First-principles data

When orthorhombic scandium sulfide Sc4S3 (space group No. 65) is calculated with DFT (PBEsol), the near-Fermi-level density of states (DOS, window half-width ≈ 0.2 eV) is 0.463 states/eV per atom.
We ran mBEEF on tetragonal intermetallic TiCoAl2 (space group No. 123) and found that its near-Fermi-level density of states (DOS, window half-width ≈ 0.2 eV) is 0.630 states/eV per atom and its average Fermi velocity is 3.695 10⁵ m/s.
We ran TASK on Ni2GeSi (space group P4/nmm) (+3% biaxial strain in the (001) plane) and found that its near-Fermi-level density of states (DOS, window half-width ≈ 0.2 eV) is 0.286 states/eV per atom.
When cubic strontium vanadium fluoride SrVF6 (space group No. 225) (on the lattice of SrMoF6) is calculated with DFT (PBEsol), the near-Fermi-level density of states (DOS, window half-width ≈ 0.2 eV) is 1.006 states/eV per atom, the near-EF spin polarization is 100 %, the shear modulus (VRH average) is 15.40 GPa, the Young's modulus E in the Hill approximation is 39.95 GPa, the elastic constant C11 is 73.69 GPa and the elastic constant C12 is 12.43 GPa.
When tetragonal intermetallic SrPtCuGa2 (space group No. 129) (+1.5% biaxial strain in the (001) plane) is calculated with HSE06 hybrid DFT (remark: doubtful), the near-Fermi-level density of states (DOS, window half-width ≈ 0.2 eV) is 0.378 states/eV per atom.
We ran r2SCAN meta-GGA on Mg2RhAl3 (space group R-3m) (at 15 GPa) and found that its near-Fermi-level density of states (DOS, window half-width ≈ 0.2 eV) is 0.280 states/eV per atom.
When monoclinic intermetallic NiPd5In4 (space group No. 12) (on the lattice of NiAu5In4) is calculated with HSE06 hybrid DFT (remark: doubtful), the near-Fermi-level density of states (DOS, window half-width ≈ 0.2 eV) is 0.334 states/eV per atom.
When tetragonal intermetallic Ti4RuPd (space group No. 123) is calculated with WC, the near-Fermi-level density of states (DOS, window half-width ≈ 0.2 eV) is 0.711 states/eV per atom.
When monoclinic intermetallic FeNi4Cu2 (space group No. 12) is calculated with HSE12s (remark: doubtful: it relaxed to a cell whose proportions differ from the given one's by over 8%), the near-Fermi-level density of states (DOS, window half-width ≈ 0.2 eV) is 0.274 states/eV per atom, the near-EF spin polarization is -14.90 % and the largest local magnetic moment (spin contribution) is 3.478 Bohr magnetons.
We ran HSE06 hybrid DFT on tetragonal intermetallic Sc4ZrCd5 (space group No. 123) and found that its near-Fermi-level density of states (DOS, window half-width ≈ 0.2 eV) is 0.600 states/eV per atom, its shear modulus (VRH average) is 38.62 GPa, its Young's modulus E in the Hill approximation is 99.10 GPa, its elastic constant C11 is 97.98 GPa, its elastic constant C12 is 65.40 GPa and its elastic constant C13 is 65.57 GPa.
We ran HSE06+D3(BJ) on trigonal SbSe2 (space group No. 164) and found that its near-Fermi-level density of states (DOS, window half-width ≈ 0.2 eV) is 0.433 states/eV per atom and its average Fermi velocity is 5.780 10⁵ m/s.
When tetragonal Ti2Cu2GeSiSb2 (space group No. 115) is calculated with r²SCAN+SOC, the near-Fermi-level density of states (DOS, window half-width ≈ 0.2 eV) is 0.288 states/eV per atom.